HSE06 hybrid DFT predicts that the a-SiO2 model C O diffusion step at site 38 (path O-Si⁴⁺-O, Si-O-Si 127°/138°) has a net energy change on hopping of 0.344 eV and a migration barrier of 1.36 eV.